- monoclinic ZrO2 [P21/c], Hg on Zr's site, net spin 1 μB at charge -3 and 0 μB at charge -4: HISS (remark: one charge is never the lowest (negative U); it has rearranged away from the named sites) configuration coordinate displacement ΔQ for the -3/-4 transition 7.12 amu^½ Å, ΔR_max between charge states -3 and -4 0.44 angstrom